Simulation summary

formula; space group; system; method; remark; calculated largest spacing between adjacent energy levels near the Fermi level [eV]
AgCu2PS4; Pmn21; Pd substituting for Cu, 1 in 8; HSE06; doubtful; 1.139